rhombohedral Cu₈Mg₃Y [R3m]; r²SCAN; Drude plasma energy ħΩ_p: 4.31 eV; Fermi velocity v_F (rms): 4.50 ×10⁵ m/s; product of electrical resistivity ρ and carrier mean free path λ: 14.1 ×10⁻¹⁶ Ω m²; ω_p,min: 3.87 eV; ω_p,max: 5.07 eV; resistivity × MFP along the best axis: 11.3 ×10⁻¹⁶ Ω m²
monoclinic CuAcLaS₄ [P2₁/m]; HSE; calculated electronic band gap: 0.00 eV